Calculated properties

ZnTa2O6 (Pbcn), (131) surface | r2SCAN | specific surface energy: 1.09 J m-2
K1 O2 Tm1 (R-3m), wavelength: 213, thickness: 1200, diameter: 40, bias: 3, gap: HSE06, bands: semilocal, hole mobility: 2.5 | a device simulation on DFT inputs (remark: with an input set by hand) | μ_p in the photodiode: 2.5 cm²/(V s)
Ca1 In2 N4 Sn1 (I-42m) | r2SCAN, without spin-orbit coupling | m_e*: 0.14 mₑ
Al3 Li1 Sr1 (I-4m2) | LDA | compression modulus: 49 GPa